Simulation summary

Boltzmann equation in r2SCAN, with Al's mass set to 200 gives Sc₃AlO₆ in R-3 (temperature: 300, mass of: Al, mass: 200.0) an average lattice thermal conductivity at 300 K (BTE, r2SCAN) with the atomic mass of one element changed of 11.02 W m⁻¹ K⁻¹, a lattice thermal conductivity along the most conductive direction at 300 K (BTE, r2SCAN, atomic mass of one element changed) of 11.26 W m⁻¹ K⁻¹, a minimum over directions of the lattice thermal conductivity κl at 300 K from r2SCAN Boltzmann transport with mass substitution on one element of 10.55 W m⁻¹ K⁻¹, a ratio of maximum to minimum directional lattice thermal conductivity at 300 K from the Boltzmann transport equation with r2SCAN and an altered atomic mass for one element of 1.07, an orientationally averaged lattice thermal conductivity κl at 300 K with monoisotopic elements and mass substitution on one species (Peierls–Boltzmann equation, r2SCAN) of 11.02 W m⁻¹ K⁻¹ and a mean fractional linewidth ⟨Γ/ω⟩ at T = 300 K from the phonon BTE (r2SCAN, one element assigned a different mass) of 1.41 %.

Boltzmann equation in r2SCAN+rVV10, with Ag's mass set to 63.5 gives AgCd₂GaSe₂S₂ in Cm (temperature: 300, mass of: Ag, mass: 63.5) an average lattice thermal conductivity at 300 K (BTE, r2SCAN) with the atomic mass of one element changed of 1.14 W m⁻¹ K⁻¹, a lattice thermal conductivity along the most conductive direction at 300 K (BTE, r2SCAN, atomic mass of one element changed) of 1.38 W m⁻¹ K⁻¹, a minimum over directions of the lattice thermal conductivity κl at 300 K from r2SCAN Boltzmann transport with mass substitution on one element of 0.89 W m⁻¹ K⁻¹, a ratio of maximum to minimum directional lattice thermal conductivity at 300 K from the Boltzmann transport equation with r2SCAN and an altered atomic mass for one element of 1.54, an orientationally averaged lattice thermal conductivity κl at 300 K with monoisotopic elements and mass substitution on one species (Peierls–Boltzmann equation, r2SCAN) of 1.14 W m⁻¹ K⁻¹ and a mean fractional linewidth ⟨Γ/ω⟩ at T = 300 K from the phonon BTE (r2SCAN, one element assigned a different mass) of 4.60 %.

Boltzmann equation in r2SCAN, with Sb's mass set to 209 gives BiWSbO₆ in C2 (temperature: 300, mass of: Sb, mass: 209.0) an average lattice thermal conductivity at 300 K (BTE, r2SCAN) with the atomic mass of one element changed of 2.79 W m⁻¹ K⁻¹, a lattice thermal conductivity along the most conductive direction at 300 K (BTE, r2SCAN, atomic mass of one element changed) of 3.65 W m⁻¹ K⁻¹, a minimum over directions of the lattice thermal conductivity κl at 300 K from r2SCAN Boltzmann transport with mass substitution on one element of 1.62 W m⁻¹ K⁻¹, a ratio of maximum to minimum directional lattice thermal conductivity at 300 K from the Boltzmann transport equation with r2SCAN and an altered atomic mass for one element of 2.25, an orientationally averaged lattice thermal conductivity κl at 300 K with monoisotopic elements and mass substitution on one species (Peierls–Boltzmann equation, r2SCAN) of 2.80 W m⁻¹ K⁻¹ and a mean fractional linewidth ⟨Γ/ω⟩ at T = 300 K from the phonon BTE (r2SCAN, one element assigned a different mass) of 2.90 %.

Boltzmann equation in r2SCAN, with O's mass set to 4 gives La₂Sn₂O₇ (lanthanum stannate) in Fd-3m (temperature: 300, grain: 20, mass of: O, mass: 4.0) an average lattice thermal conductivity at 300 K (BTE, r2SCAN) with the atomic mass of one element changed of 12.03 W m⁻¹ K⁻¹, a lattice thermal conductivity along the most conductive direction at 300 K (BTE, r2SCAN, atomic mass of one element changed) of 12.03 W m⁻¹ K⁻¹, a minimum over directions of the lattice thermal conductivity κl at 300 K from r2SCAN Boltzmann transport with mass substitution on one element of 12.03 W m⁻¹ K⁻¹, a ratio of maximum to minimum directional lattice thermal conductivity at 300 K from the Boltzmann transport equation with r2SCAN and an altered atomic mass for one element of 1.00, an orientationally averaged lattice thermal conductivity κl at 300 K with monoisotopic elements and mass substitution on one species (Peierls–Boltzmann equation, r2SCAN) of 12.26 W m⁻¹ K⁻¹ and a mean fractional linewidth ⟨Γ/ω⟩ at T = 300 K from the phonon BTE (r2SCAN, one element assigned a different mass) of 1.40 %.

Boltzmann equation in r2SCAN, with Hg's mass set to 112.4 gives HgGa4Sb4Te in R3m (temperature: 300, mass of: Hg, mass: 112.4) an average lattice thermal conductivity at 300 K (BTE, r2SCAN) with the atomic mass of one element changed of 4.11 W m⁻¹ K⁻¹, a lattice thermal conductivity along the most conductive direction at 300 K (BTE, r2SCAN, atomic mass of one element changed) of 5.29 W m⁻¹ K⁻¹, a minimum over directions of the lattice thermal conductivity κl at 300 K from r2SCAN Boltzmann transport with mass substitution on one element of 1.77 W m⁻¹ K⁻¹, a ratio of maximum to minimum directional lattice thermal conductivity at 300 K from the Boltzmann transport equation with r2SCAN and an altered atomic mass for one element of 2.99, an orientationally averaged lattice thermal conductivity κl at 300 K with monoisotopic elements and mass substitution on one species (Peierls–Boltzmann equation, r2SCAN) of 4.17 W m⁻¹ K⁻¹ and a mean fractional linewidth ⟨Γ/ω⟩ at T = 300 K from the phonon BTE (r2SCAN, one element assigned a different mass) of 1.96 %.

Boltzmann equation in r2SCAN, with Y's mass set to 209 predicts that YSbO4 in P-1 (temperature: 300, mass of: Y, mass: 209.0) has an average lattice thermal conductivity at 300 K (BTE, r2SCAN) with the atomic mass of one element changed of 4.85 W m⁻¹ K⁻¹, a lattice thermal conductivity along the most conductive direction at 300 K (BTE, r2SCAN, atomic mass of one element changed) of 5.54 W m⁻¹ K⁻¹, a minimum over directions of the lattice thermal conductivity κl at 300 K from r2SCAN Boltzmann transport with mass substitution on one element of 3.68 W m⁻¹ K⁻¹, a ratio of maximum to minimum directional lattice thermal conductivity at 300 K from the Boltzmann transport equation with r2SCAN and an altered atomic mass for one element of 1.50, an orientationally averaged lattice thermal conductivity κl at 300 K with monoisotopic elements and mass substitution on one species (Peierls–Boltzmann equation, r2SCAN) of 4.86 W m⁻¹ K⁻¹ and a mean fractional linewidth ⟨Γ/ω⟩ at T = 300 K from the phonon BTE (r2SCAN, one element assigned a different mass) of 1.47 %.

Boltzmann equation in r2SCAN+rVV10, with Cd's mass set to 200.6 predicts that stannite Cu₂CdSiTe₄ (temperature: 300, mass of: Cd, mass: 200.6) has an average lattice thermal conductivity at 300 K (BTE, r2SCAN) with the atomic mass of one element changed of 4.04 W m⁻¹ K⁻¹, a lattice thermal conductivity along the most conductive direction at 300 K (BTE, r2SCAN, atomic mass of one element changed) of 4.35 W m⁻¹ K⁻¹, a minimum over directions of the lattice thermal conductivity κl at 300 K from r2SCAN Boltzmann transport with mass substitution on one element of 3.42 W m⁻¹ K⁻¹, a ratio of maximum to minimum directional lattice thermal conductivity at 300 K from the Boltzmann transport equation with r2SCAN and an altered atomic mass for one element of 1.27, an orientationally averaged lattice thermal conductivity κl at 300 K with monoisotopic elements and mass substitution on one species (Peierls–Boltzmann equation, r2SCAN) of 4.10 W m⁻¹ K⁻¹ and a mean fractional linewidth ⟨Γ/ω⟩ at T = 300 K from the phonon BTE (r2SCAN, one element assigned a different mass) of 1.69 %.

Boltzmann equation in r2SCAN, with Ba's mass set to 40.1 gives BaSiN₂ in Cmce (temperature: 300, mass of: Ba, mass: 40.1) an average lattice thermal conductivity at 300 K (BTE, r2SCAN) with the atomic mass of one element changed of 9.54 W m⁻¹ K⁻¹, a lattice thermal conductivity along the most conductive direction at 300 K (BTE, r2SCAN, atomic mass of one element changed) of 12.10 W m⁻¹ K⁻¹, a minimum over directions of the lattice thermal conductivity κl at 300 K from r2SCAN Boltzmann transport with mass substitution on one element of 5.59 W m⁻¹ K⁻¹, a ratio of maximum to minimum directional lattice thermal conductivity at 300 K from the Boltzmann transport equation with r2SCAN and an altered atomic mass for one element of 2.17, an orientationally averaged lattice thermal conductivity κl at 300 K with monoisotopic elements and mass substitution on one species (Peierls–Boltzmann equation, r2SCAN) of 9.59 W m⁻¹ K⁻¹ and a mean fractional linewidth ⟨Γ/ω⟩ at T = 300 K from the phonon BTE (r2SCAN, one element assigned a different mass) of 1.14 %.

Boltzmann equation in r2SCAN+rVV10, with Se's mass set to 127.6 predicts that Ba2ThSe4 in Pbam (temperature: 300, mass of: Se, mass: 127.6) has an average lattice thermal conductivity at 300 K (BTE, r2SCAN) with the atomic mass of one element changed of 2.25 W m⁻¹ K⁻¹, a lattice thermal conductivity along the most conductive direction at 300 K (BTE, r2SCAN, atomic mass of one element changed) of 3.29 W m⁻¹ K⁻¹, a minimum over directions of the lattice thermal conductivity κl at 300 K from r2SCAN Boltzmann transport with mass substitution on one element of 1.50 W m⁻¹ K⁻¹, a ratio of maximum to minimum directional lattice thermal conductivity at 300 K from the Boltzmann transport equation with r2SCAN and an altered atomic mass for one element of 2.20, an orientationally averaged lattice thermal conductivity κl at 300 K with monoisotopic elements and mass substitution on one species (Peierls–Boltzmann equation, r2SCAN) of 2.29 W m⁻¹ K⁻¹ and a mean fractional linewidth ⟨Γ/ω⟩ at T = 300 K from the phonon BTE (r2SCAN, one element assigned a different mass) of 1.31 %.

Boltzmann equation in r2SCAN, with W's mass set to 96 gives Al₆WO₁₂ in R-3 (temperature: 300, mass of: W, mass: 96.0) an average lattice thermal conductivity at 300 K (BTE, r2SCAN) with the atomic mass of one element changed of 7.43 W m⁻¹ K⁻¹, a lattice thermal conductivity along the most conductive direction at 300 K (BTE, r2SCAN, atomic mass of one element changed) of 8.13 W m⁻¹ K⁻¹, a minimum over directions of the lattice thermal conductivity κl at 300 K from r2SCAN Boltzmann transport with mass substitution on one element of 7.07 W m⁻¹ K⁻¹, a ratio of maximum to minimum directional lattice thermal conductivity at 300 K from the Boltzmann transport equation with r2SCAN and an altered atomic mass for one element of 1.15, an orientationally averaged lattice thermal conductivity κl at 300 K with monoisotopic elements and mass substitution on one species (Peierls–Boltzmann equation, r2SCAN) of 7.43 W m⁻¹ K⁻¹ and a mean fractional linewidth ⟨Γ/ω⟩ at T = 300 K from the phonon BTE (r2SCAN, one element assigned a different mass) of 2.30 %.

Boltzmann equation in r2SCAN, with Ta's mass set to 92.9 predicts that Sr2ScTaO6 in P21/c (temperature: 300, mass of: Ta, mass: 92.9) has an average lattice thermal conductivity at 300 K (BTE, r2SCAN) with the atomic mass of one element changed of 3.33 W m⁻¹ K⁻¹, a lattice thermal conductivity along the most conductive direction at 300 K (BTE, r2SCAN, atomic mass of one element changed) of 3.50 W m⁻¹ K⁻¹, a minimum over directions of the lattice thermal conductivity κl at 300 K from r2SCAN Boltzmann transport with mass substitution on one element of 3.16 W m⁻¹ K⁻¹, a ratio of maximum to minimum directional lattice thermal conductivity at 300 K from the Boltzmann transport equation with r2SCAN and an altered atomic mass for one element of 1.11, an orientationally averaged lattice thermal conductivity κl at 300 K with monoisotopic elements and mass substitution on one species (Peierls–Boltzmann equation, r2SCAN) of 3.33 W m⁻¹ K⁻¹ and a mean fractional linewidth ⟨Γ/ω⟩ at T = 300 K from the phonon BTE (r2SCAN, one element assigned a different mass) of 3.00 %.

Boltzmann equation in r2SCAN+rVV10, with Se's mass set to 32.1 predicts that Bi₂OSe₂ in P4/nmm (temperature: 300, mass of: Se, mass: 32.1) has an average lattice thermal conductivity at 300 K (BTE, r2SCAN) with the atomic mass of one element changed of 2.14 W m⁻¹ K⁻¹, a lattice thermal conductivity along the most conductive direction at 300 K (BTE, r2SCAN, atomic mass of one element changed) of 2.96 W m⁻¹ K⁻¹, an orientationally averaged lattice thermal conductivity κl at 300 K with monoisotopic elements and mass substitution on one species (Peierls–Boltzmann equation, r2SCAN) of 2.14 W m⁻¹ K⁻¹, a mean fractional linewidth ⟨Γ/ω⟩ at T = 300 K from the phonon BTE (r2SCAN, one element assigned a different mass) of 6.30 %, a share of κ_lat due to interband phonon tunnelling at 300 K (r2SCAN, Boltzmann equation, mass substitution on one element) of 10.00 % and a 4-phonon to total scattering rate ratio τ_4ph⁻¹/τ_tot⁻¹ for heat-carrying modes with one element's mass rescaled (phonon BTE, r2SCAN, 300 K) of 14.0 %.